## polar orthorhombic (Pca21) Hf0.5Zr0.5O2, stress-free, one quasi-random Hf16Zr16O64 cell
r2SCAN+rVV10 results
remark: not checked against measurements
mean high-frequency relative permittivity: 4.90

## P42/nmc tetragonal HfO₂, Mg on 3.12% of cation sites, compensating O vacancies on 1.56% of O sites, clamped to the polar phase's (111) plane at +1% biaxial strain, in its own lowest orientation, one quasi-random Hf31MgO63 cell
DFT (r2SCAN) results
remark: not checked against measurements; the tetragonal cell is distorted, and is tetragonal only on average
mean high-frequency relative permittivity: 4.62

## orthorhombic Pca2_1 Hf₀.₅Zr₀.₅O₂ with Y and Ti on 6.25% and 3.12% of the cation sites and compensating V_O on 1.56% of the O sites, stress-free, one quasi-random Zr15Hf14Y2TiO63 cell
DFT (r2SCAN) results
remark: not checked against measurements
mean high-frequency relative permittivity: 4.85

## t-ZrO₂ (space group P42/nmc) with 6.25% Si on cation sites and 1.56% uncompensated V_O per O site, stress-free, one quasi-random Zr30Si2O63 cell
DFT-PBEsol results
remark: not checked against measurements
mean high-frequency relative permittivity: 5.71

## monoclinic (P21/c) Hf0.5Zr0.5O2 with Ge on 3.12% of the cation sites and Ti on 3.12% of the cation sites, stress-free, one quasi-random Hf15Zr15GeTiO64 cell
r2SCAN+rVV10 results
remark: not checked against measurements
mean high-frequency relative permittivity: 4.78

## P42/nmc tetragonal HfO₂, La on 6.25% of cation sites, compensating O vacancies on 1.56% of O sites, clamped to the polar phase's (001) plane at -1% biaxial strain, in its own lowest orientation, one quasi-random Hf30La2O63 cell
DFT (LDA) results
remark: not checked against measurements; the tetragonal cell is distorted, and is tetragonal only on average
mean high-frequency relative permittivity: 5.13

## P21/c monoclinic phase of HfO₂ with La dopants on 12.5% of cation sites and W co-dopants on 6.25%, stress-free, one quasi-random Hf26La4W2O64 cell
r2SCAN+rVV10 results
remark: not checked against measurements; the monoclinic phase is strongly distorted
mean high-frequency relative permittivity: 4.64

## orthorhombic Pca2_1 HfO₂ with Al and Ti on 12.5% and 6.25% of the cation sites and compensating V_O on 3.12% of the O sites, stress-free, one quasi-random Hf26Al4Ti2O62 cell
DFT (r2SCAN) results
remark: not checked against measurements; the polar phase is strongly distorted
mean high-frequency relative permittivity: 4.58

## O-deficient t-ZrO₂ (P42/nmc) with 1.56% of O sites vacant and uncompensated, clamped to the polar phase's (111) plane at -2% biaxial strain, in its own lowest orientation, Zr32O63 cell
DFT-PBEsol results
remark: not checked against measurements
mean high-frequency relative permittivity: 5.81

## polar orthorhombic (Pca21) HfO2 with La on 6.25% of the cation sites, Gd on 6.25% of the cation sites and compensating vacancies on 3.12% of the O sites, stress-free, one quasi-random Hf28La2Gd2O62 cell
r2SCAN+rVV10 results
remark: not checked against measurements
mean high-frequency relative permittivity: 4.64

## P42/nmc tetragonal ZrO₂, Ba on 3.12% of cation sites, compensating O vacancies on 1.56% of O sites, clamped to the polar phase's (111) plane at +1% biaxial strain, in its own lowest orientation, one quasi-random Zr31BaO63 cell
r2SCAN+rVV10 results
remark: not checked against measurements; the tetragonal cell is distorted, and is tetragonal only on average
mean high-frequency relative permittivity: 5.04

## monoclinic HfO₂ in P21/c symmetry with an Si fraction of 6.25% on the cation sites, dopants occupying neighbouring cation planes in turn, the planes normal to c of the polar phase, stress-free, Hf30Si2O64 cell
DFT (LDA) results
remark: not checked against measurements
mean high-frequency relative permittivity: 4.91

## ZrO₂, tetragonal, S.G. P42/nmc, 12.5% of cation sites occupied by Ce, clamped to the polar phase's (001) plane at +2% biaxial strain, in its own lowest orientation, one quasi-random Zr28Ce4O64 cell
DFT (LDA) results
remark: not checked against measurements; the tetragonal cell is distorted, and is tetragonal only on average
mean high-frequency relative permittivity: 5.53

## monoclinic (P21/c) Hf₀.₅Zr₀.₅O₂ with Al on 3.12% and Y on 3.12% of cation sites and compensating vacancies on 1.56% of O sites, stress-free, one quasi-random Hf15Zr15AlYO63 cell
DFT-PBEsol results
remark: not checked against measurements
mean high-frequency relative permittivity: 5.04

## cation–anion co-doped tetragonal ZrO₂ (P42/nmc) with Sc on 3.12% of cation sites and Cl on 1.56% of anion sites, stress-free, one quasi-random Zr31ScO63Cl cell
DFT (r2SCAN) results
remark: not checked against measurements; the tetragonal cell is distorted, and is tetragonal only on average; the atoms moved further after the cell was relaxed, which leaves some stress
mean high-frequency relative permittivity: 4.99

## Al+Ta co-substituted HfO₂ with the tetragonal P42/nmc structure (cation-site fractions: 3.12% Al, 3.12% Ta), stress-free, one quasi-random Hf30AlTaO64 cell
r2SCAN+rVV10 results
remark: not checked against measurements; the tetragonal cell is distorted, and is tetragonal only on average; the cell is held, and may deform if free
mean high-frequency relative permittivity: 4.71